First-principles data

* Ti_Al at the metastable Σ5 (310)[001] STGB in θ-CuAl2, replacing aluminum 1.1 Å from the grain-boundary plane, one solute atom for every 0.91 nm²: r2SCAN (remark: not checked against measurements) segregation energy from a substitutional site in bulk CuAl2 (negative if bound) -0.30 eV
* Al substituting for Cu at the metastable form of the coincidence interface of Al-terminated θ-CuAl2(001) with Ta-terminated WC-type TaN(0001), substituting on the most open Cu site, one antisite atom per 1.08 nm², matched at 3:15 surface cells, rotated by 15°, TaN strained by 0.1% and -3.7%: r2SCAN (remark: not checked against measurements; an idealized interface, with no sites tried inside the TaN; the clean interface may be only metastable) segregation energy from a substitutional site in bulk CuAl2 (negative if bound) -1.08 eV